Computed values

According to r2SCANh, La7Ti8RuSb8O48 (C2) has a crystallographic density Dx of 5.60 g/cm^3.
At the r2SCAN meta-GGA level, the Na2SnTeO6(001) surface (P21/c) shows a specific surface energy of 1.27 J/m^2.
According to r2SCAN meta-GGA, NdMn3V4O12 (Im-3) (remark: 4f moments left out) has a site magnetic moment (max.) of 3.60 μ_B, a Js of 1.13 T, an absolute value of the spin polarization at EF of 100 % and an energy advantage of parallel spin alignment over the best alternative arrangement of 13 meV per magnetic atom.
At the r2SCAN meta-GGA level, CrPt2 (Cmmm) shows an E_form of -0.39 eV atom⁻¹.
According to RPBE, a (100)-oriented surface of wilkmanite (trinickel tetraselenide) (C2/m) (spin-paired calculation) has a specific surface energy of 0.17 J/m^2.
According to r2SCAN+rVV10, the (001) surface of ErZnAsO (P4/nmm) has a specific surface energy of 1.03 J/m^2.
At the the study of a defect (r2SCAN+rVV10, against HSE06's band edges) level, nitrogen at the selenium position in TeSe6Cl2 (C2/c) shows a defect formation energy (DFE) with EF at the center of the band gap, under defect-favoring growth conditions of 3.00 eV.
According to r2SCAN meta-GGA, Mn8Co (I4/mmm) has an E_form of -0.04 eV atom⁻¹.
At the HSE06 hybrid DFT level, Ca2CoGe2O7 (P-421m) shows an E_form of -2.21 eV atom⁻¹.
At the r2SCAN meta-GGA level, Ba2Ag3In (Cm) shows a crystallographic density Dx of 6.75 g/cm^3, an energy relative to competing phases of 51 meV per atom, an energy of cohesion of 2.84 eV atom⁻¹ and a total DOS at the Fermi energy of 0.50 per eV per atom.
According to DFT (PBEsol), Zr2AlN (P63/mmc) has a modulus of rigidity (G) of 101 GPa and a Young's modulus of 247 GPa.
According to r2SCAN meta-GGA, the TiZn2Ge(110) surface (P4/mmm) has a specific surface energy of 1.28 J/m^2.
At the HSE06 hybrid DFT level, Sc8In7IrF48 (R-3) shows a calculated band gap Eg of 4.63 eV.
At the r2SCAN+rVV10 level, a neutral antimony vacancy in lanthanum orthoantimonate (P21/c) (Sb-rich regime) shows a formation energy of 7.60 eV.
According to r2SCAN meta-GGA, the (110) surface of Zr2TcCo (Fm-3m) has a specific surface energy of 2.24 J/m^2.
According to r2SCAN meta-GGA, the (101) surface of FeCoAl2 (P4/mmm) has a specific surface energy of 2.37 J/m^2.
According to r2SCAN meta-GGA, La3NiPt (P21/m) has an E_form of -0.62 eV atom⁻¹.
According to r2SCAN+U, Zn4Fe4Rh3VO16 (C2/m) has a modulus of rigidity (G) of 62 GPa and a Young's modulus of 168 GPa.
According to r2SCAN+rVV10, InAsS (P21/m) has an E_form of -0.48 eV atom⁻¹.
According to r2SCAN+rVV10, the (010) surface of Ba5In4Te4S7 (Imm2) has an ionization potential (IP) of 5.80 eV.
At the r2SCAN meta-GGA level, cubic Laves phase TmAl2 shows a mean atomic volume of 19.4 Å³ per atom.
According to r2SCAN+rVV10, Ag3Hg2In3Te8 (P-4) has an E_form of -0.28 eV atom⁻¹.
According to r2SCAN meta-GGA, the La8Sc7IrO24(20-3) surface (P-1) has a specific surface energy of 1.29 J/m^2.
At the r2SCAN meta-GGA level, SmFe6Ga6 (Immm) shows a modulus of rigidity (G) of 70 GPa and a Young's modulus of 175 GPa.
At the r2SCAN, for its lowest face level, YZrGa (I4/mmm) shows a specific surface energy of 0.87 J/m^2 and a work function Φ of 2.91 eV.
At the r2SCAN meta-GGA level, RhPb2 (I4/mcm) shows a net spin moment of 0.00 μB per atom.
At the r2SCAN meta-GGA level, BaTh(PO4)2 (C2/c) shows a net spin moment of 0.00 μB per atom.
According to DFT (PBEsol), AlGeO3 (P-31m) has a crystallographic density Dx of 4.18 g/cm^3 and an energy relative to competing phases of 14 meV per atom.
At the r2SCAN+rVV10 level, CsCd(NO3)Cl2 (P63/mmc) shows an E_form of -1.22 eV atom⁻¹.
At the DFT (PBEsol) level, the Lu3Pd2Ga9(130) surface (Immm) shows a specific surface energy of 1.19 J/m^2.
According to r2SCAN, against HSE06's band edges, interstitial F in TiSn7O16 (Immm) has an EC − ED of 1.29 eV, an acceptor level above the VBM of 2.10 eV and a deepest defect energy level (above the VBM or below the CBM, whichever is closer) of 1.29 eV.
At the DFT-LDA level, ScGe3 (Cmcm) shows a net spin moment of 0.00 μB per atom.